We ran PBEsol on the band of the torsion of OH bonded to Si (one mode per cell) at the reacting site after the step O-H* + HfCp2Cl2 → O-Hf(C5H5)2Cl* + HCl on SiO2(101) (α-cristobalite, 4.9 single silanols/nm²) (1.6 nm² cell) (remark: not checked against measurements; the product may have lower forms; less sure, as it couples to atoms that were held; rough, from few k-points) and found that its per-cell infrared absorption intensity summed over x and y in the surface plane is 94 km/mol.
We ran PBEsol on the band of the C-H stretch of CH bonded to two C and Ru (the higher in wavenumber of 2 such; one mode per cell) at the reacting site after the step Ru(chd)(CO)3 → Ru(chd)(CO)2* + CO (chd = 1,3-cyclohexadiene) on OH-terminated α-Al2O3(0001) with 15.3 bridging OH nm⁻² (1.4 nm² cell) (remark: not checked against measurements; the product may have lower forms) and found that its absolute IR intensity A per cell (E-field perpendicular to the surface) is 0.4 km/mol.
We ran PBEsol on the band of the rock of GeH3 bonded to Si (mixed with the motion of the slab's own bonds; 2 modes per cell) at the reacting site after the step Ge2H6(g) → GeH3* + GeH3* (at two bonded surface atoms (bare Si and bare Ge)) on Si(110) with adsorbed H covering the rest of the surface (1.3 nm² cell) (remark: not checked against measurements; the product may have lower forms) and found that its absolute IR intensity A per cell (E-field perpendicular to the surface) is 1.3 km/mol.
When the band of the skeletal bend at CH bonded to two C (the 3rd highest in wavenumber of 3 such; one mode per cell) at the reacting site after the step N-H* + SiPh(OMe)3 → N-SiPh(OMe)2* + MeOH on β-Si3N4(0001) with 6.0 NH2 and 6.0 NH per nm² (1.5 nm² cell) is calculated with PBEsol (remark: not checked against measurements; the product may have lower forms; less sure, as it couples to atoms that were held), the absolute IR intensity A per cell (E-field perpendicular to the surface) is 0.0 km/mol.